Computed values

crystal, symmetry, system, method, remark, surface energy γ [J/m2]
(011) monoclinic lanthanum monosilicate surface, -, -, r2SCAN, -, 0.94
(212) ZnPt2Ti surface, P4/mmm, -, r2SCAN, -, 1.39
Hf3Ti3Ru8Sn2, Pm-3m, (110) surface, r²SCAN+rVV10, -, 2.63
(210) BeZnS2 surface, Pna2_1, -, r2SCAN, -, 0.55
(110) Ni2CoTa surface, Cmcm, -, r2SCAN, -, 2.59
(102) ReV2 surface, I4/mmm, -, r2SCAN, -, 3.55
Ca4MgTe5, R-3m, (01-18) surface, r²SCAN+rVV10, -, 0.63
(10-1) MgCaTeSe surface, P2_1/m, -, r²SCAN+rVV10, -, 0.41
(11-20) ordered In0.5Ga0.5Te surface, R3m, -, r²SCAN+rVV10, -, 0.62
(01-12) Zr37N38 surface, R-3, -, r2SCAN, -, 2.41
TiNbGaGe3, C2, (10-1) surface, r2SCAN, -, 1.59
(110) CdCu2Ge3S8 surface, P1, -, r2SCAN, may be polar, 0.43
(111) NiFe2Mn surface, P4/mmm, -, r2SCAN, -, 2.14
(30-4) Be3Cd2Se4S surface, P2_1, -, r²SCAN+rVV10, -, 0.52
(311) AlRe3WTa7Ti4 surface, Fm-3m, -, PBEsol, -, 2.80
NaYS2 (sodium yttrium sulfide), R-3m, (10-14) face, r2SCAN, -, 0.51
(116) Al2ZrGe surface, I4/mmm, -, r2SCAN, -, 0.96
Ca2Sc8N9, R-3m, (0001) surface, r2SCAN, -, 0.72
(02-21) Pd4Sb surface, R-3m, -, r2SCAN, -, 1.14
(301) ThMgO3 surface, Pnma, -, r2SCAN, -, 1.43
(111) InBa2Sb2F surface, P2_12_12_1, -, r²SCAN+rVV10, may be polar, 0.66
(110) Zn3SrTe4 surface, I-42m, -, r2SCAN, -, 0.24
(11-20) Ag12Pd3Mg2Ba2 surface, R-3m, -, r2SCAN, -, 0.92
(22-1) CdLi2SiTe4 surface, C2/m, -, r²SCAN+rVV10, perhaps lowered by a distortion, 0.28
(100) NbCsTeO6 surface, P4_122, -, r2SCAN, may be polar, 1.24
(021) Al5ZnZr8 surface, Cmmm, -, r2SCAN, -, 1.96
Sr3SbBr3, I4132, (310) surface, r2SCAN, -, 0.30
(001) Bi2TlNi surface, Pnma, treated as non-magnetic, r2SCAN, -, 0.18
(011) MnP-type RhSb surface, -, -, r2SCAN, -, 0.86
LaTeF, P63/mmc, (10-10) surface, r²SCAN+rVV10, -, 0.65
(100) ZnBiO2F surface, P4mm, -, r²SCAN+rVV10, -, 0.98
Y6Mg3O2N2Se6F2, P-1, (1-11) surface, r²SCAN+rVV10, -, 0.99